Calculated properties

DD-RSH-CAM run on TiO2 (Fd-3m) finished: calculated smallest valence-to-conduction band gap at the same k-point = 7.563 eV; vs observed: TiO2 (anatase, I41/amd): smallest direct gap 3.5 eV